{"formula": "Sc6Al2N", "sg": "Fm-3m", "xc": "DFT-r2SCAN", "remark": "without LO-TO splitting", "maximum zone-center phonon frequency (no LO-TO splitting) [cm^-1]": 477}
{"formula": "InIrBa", "sg": "P21/c", "case": "Ir-193 Moessbauer spectrometry", "xc": "DFT-r2SCAN", "Mössbauer quadrupole splitting of iridium [mm/s]": 3.96, "principal EFG component V_zz at the Ir site [×10²¹ V/m²]": 24.2, "Ir quadrupolar asymmetry parameter η_Q": 0.61}
{"formula": "Zr4FeRh", "sg": "P4/mcc", "xc": "r2SCAN + SOC", "MAE/V [MJ/m³]": -0.35, "MCA energy [meV per magnetic atom]": -0.26}
{"formula": "MnSO4·H2O", "sg": "C2/c", "xc": "r2SCAN + SOC", "MAE/V [MJ/m³]": 0.020}
{"formula": "SnAuCe", "sg": "P63/mmc", "xc": "DFT-r2SCAN", "Ce 5d orbital occupancy per atom": 2.0, "centroid of the occupied Ce 5d PDOS (E_F = 0) [eV]": -2.64, "Ce 4f orbital occupancy per atom": 1.2, "centroid of the occupied Ce 4f PDOS (E_F = 0) [eV]": -0.71, "Au 5d orbital occupancy per atom": 9.6, "centroid of the occupied Au 5d PDOS (E_F = 0) [eV]": -5.15}
{"formula": "Ni6FeAs", "sg": "P4/mmm", "xc": "r2SCAN + SOC", "Fe orbital moment for magnetization along the c axis [μB]": 0.051, "iron orbital moment m_orb for S ∥ a [μB]": 0.050}
{"formula": "Sn5Nb6La", "sg": "R-3m", "xc": "DFT-r2SCAN", "C14 [GPa]": -10.6}
{"formula": "AlGaCu2O4", "sg": "P-3m1", "case": "Si_Al defect, under the most favorable growth conditions for the defect", "xc": "r2SCAN with HSE06 band edges", "formation energy E_f of the defect with charge +1 for a Fermi level at the top of the valence band [eV]": 0.47}
{"formula": "YNb3S6", "sg": "P63/mcm", "case": "electrons", "xc": "r2SCAN + SOC", "remark": "The undoped crystal's own electrons and holes change the coefficient by 10 μV/K or more up to 10¹⁸ per cm³ at 600 K and up to 10¹⁹ at 900 K, and the second set's often at heavier doping and lower temperature too. Those values hang on the gap, and on giving electrons and holes the same relaxation time. r2SCAN usually makes a gap too narrow. HSE06 gives these bands a gap of 0.85 eV", "thermoelectric power at room temperature and a carrier density of 1e+21 cm⁻³ [μV K⁻¹]": -37}
{"formula": "IrNb2Ta", "sg": "Ama2", "case": "Ir-193 Moessbauer spectrometry", "xc": "DFT-r2SCAN", "Mössbauer quadrupole splitting of iridium [mm/s]": 0.34, "principal EFG component V_zz at the Ir site [×10²¹ V/m²]": 2.07, "Ir quadrupolar asymmetry parameter η_Q": 0.61}
{"formula": "Ir2Dy7Te2", "sg": "Imm2", "case": "Ir-193 Moessbauer spectrometry", "xc": "DFT-r2SCAN", "Mössbauer quadrupole splitting of iridium [mm/s]": 4.17, "principal EFG component V_zz at the Ir site [×10²¹ V/m²]": 26.1, "Ir quadrupolar asymmetry parameter η_Q": 0.48}
{"formula": "AuLaO3", "sg": "P21/m", "xc": "DFT-r2SCAN", "principal EFG component V_zz at the Au site [×10²¹ V/m²]": 18.5, "Au quadrupolar asymmetry parameter η_Q": 0.66}
{"formula": "Ir2Ni5Co", "sg": "Pbam", "case": "Ir-193 Moessbauer spectrometry", "xc": "DFT-r2SCAN", "Mössbauer quadrupole splitting of iridium [mm/s]": -0.30, "principal EFG component V_zz at the Ir site [×10²¹ V/m²]": -1.95, "Ir quadrupolar asymmetry parameter η_Q": 0.26}
{"formula": "Tl3SbS4", "sg": "P-1", "xc": "HSE06 + SOC", "undoped Seebeck coefficient α at 900 K (scattering rate ∝ DOS) [μV K⁻¹]": -914}
{"formula": "NbNiB2", "sg": "Pnma", "case": "holes", "xc": "r2SCAN + SOC", "remark": "The undoped crystal's own electrons and holes change the coefficient by 10 μV/K or more up to 10²¹ per cm³ at 300 K, up to 10²¹ at 600 K and up to 10²¹ at 900 K, and the second set's often at heavier doping and lower temperature too. Those values, of which some even have their sign reversed, hang on the overlap, and on giving electrons and holes the same relaxation time. r2SCAN can close a real gap", "thermoelectric power at 600 K and a carrier density of 1e+18 cm⁻³ [μV K⁻¹]": -3, "thermoelectric power at 600 K and a carrier density of 1e+19 cm⁻³ [μV K⁻¹]": -3, "thermoelectric power at 600 K and a carrier density of 1e+20 cm⁻³ [μV K⁻¹]": -3, "thermoelectric power at 600 K and a carrier density of 1e+21 cm⁻³ [μV K⁻¹]": 2}
{"formula": "ordered Hf0.5Zr0.5S3", "sg": "Pm", "xc": "HSE06 + SOC", "intrinsic Seebeck coefficient along the direction of highest electrical conductivity at 900 K [μV K⁻¹]": -285, "Seebeck coefficient S of the undoped material at 900 K along the axis of second-highest conductivity [μV K⁻¹]": -385, "Seebeck coefficient S of the undoped material at 900 K along the principal axis of lowest conductivity [μV K⁻¹]": 1088}